IrAl (CsCl prototype) with Al-for-Ir substitution at the asymmetric (3 -4 0)/(2 -11 10) CSL boundary (Σ75, 52.2°) (lowest arrangement found, 2.98 antisite atoms per nm²) was studied in PBEsol+SOC + Landauer transport (remark: the same calculation in r2SCAN missed its lab check on pure metals' clean boundaries; a lower structure may exist; may not be converged), where its resistance-area product equals 9.42 fΩ m², its average electron reflection coefficient, incident from the (3 -4 0) grain equals 74.1 %, its average electron reflection coefficient, incident from the (2 -11 10) grain equals 74.4 % and its Landauer G/A equals 0.07883 ×10¹⁵ S/m².

an m-ZrO<sub>2</sub> (100) slab in vacuum (P21/c, 7 cation layers) (bare) was studied in HSE06 on r2SCAN+rVV10 geometries (remark: not checked against measurements; the k-mesh can miss a band edge), where its ionisation potential referenced to the higher of the two faces' vacuum levels equals 8.21 eV, its ionisation potential referenced to the lower of the two faces' vacuum levels equals 7.90 eV, its electron affinity E<sub>ea</sub> of the termination with the higher vacuum energy equals 3.23 eV, its electron affinity (EA) on the lower-vacuum-level side equals 2.92 eV and its computed E<sub>gap</sub> (counting any surface states) equals 4.98 eV.

Within DFT-PBEsol, the (431) twin boundary in θ-CuAl2 (remark: not checked against measurements) is found to have an interfacial work of separation of 2.26 J m⁻².

Within RPBE + defect scattering theory, a substitutional cobalt impurity at the copper site (Co<sub>Cu</sub>) in CuAl (C2/m, No. 12) (the 2a Cu site, cell with β = 125°) (remark: not checked against measurements) is found to have a Tr(Δρ<sub>0</sub>)/(3c) (c → 0) of 4.69 μΩ cm per at.%.

An O atom (bonded to 3 In and 1 Ga at 2.08 to 2.25 Å) in amorphous phase of In-Ga-Zn-O with 2:1:2 cation stoichiometry (defect-free, quenched sample 3) was studied in DFT-r2SCAN (remark: such values missed their lab check; a learned potential made the glass), where its ¹⁷O quadrupolar coupling constant C_Q equals 1.93 MHz and its EFG asymmetry parameter η equals 0.84.

Within HSE06 ΔSCF on r2SCAN+rVV10 geometries, a Cl atom (in Cl3Hf; bonded to Hf, and to Zn of the surface; one of 2 alike) of the adsorbed product of the step HfCl4 → HfCl3* + Cl* on clean wurtzite ZnO(10-10) (coverage 0.75 per nm²) (remark: not checked against measurements; the product may have lower forms) is found to have a chemical shift ΔE<sub>b</sub> of the chlorine 2p3/2 binding energy relative to chlorine bonded to hafnium in HfCl<sub>4</sub> vapour of -1.58 eV.

Within PBEsol (partly with r2SCAN force constants) + T-matrix and Boltzmann transport, a substitutional carbon impurity at the gallium site (C<sub>Ga</sub>) in 3C-GaP (charge +1, no free-carrier scattering) (remark: the same calculation in r2SCAN missed its lab check on dopants that give free carriers; the defect's scattering is probably a little low) is found to have a phononic thermal conductivity at room temperature with 1 × 10¹⁷ defects per cubic centimeter of 96.8 W/m-K, a κ<sub>ph</sub> (T = 300 K, n<sub>def</sub> = 1 × 10¹⁸ cm⁻³) of 95.7 W/m-K, a k<sub>L</sub> (300 K, defect conc. 1e19 cm⁻³) of 86.8 W/m-K, a κ<sub>L</sub> at room temperature with 1 × 10²⁰ defects/cm³ of 52.5 W/m-K and a lattice part of the thermal conductivity at room temperature with 1 × 10²¹ defects per cm³ of 21.0 W/m-K.

Within PBEsol ΔSCF on r2SCAN+rVV10 geometries, an O atom (bonded to C, and to Al of the surface; one of 2 alike) of intact adsorbed CO2 on bare α-Al2O3(0001) (coverage 0.73 per nm²) is found to have a BE(O 1s) relative to E<sub>vac</sub> of the surface prior to adsorption (single-line experimental calibration) of 538.23 eV and an O 1s BE shift from the substrate signal of 2.77 eV.